AsN2O2Sb (P1, No. 1) by HSE06 => alloy formation enthalpy from the Cc parent compounds SbNO and AsNO -8.804 meV atom⁻¹